First-principles data

CdS₂Zn (#115), +2.25% biaxial strain in the (001) plane / Stillinger-Weber (force field) / atomic volume 23 Å³ per atom